{"compound": "TeSeO₆", "space_group": "R-3", "system": "uniaxially strained by +2.4% along [0001]", "method": "r2SCAN meta-GGA", "computed minimum direct band gap [eV]": 1.435}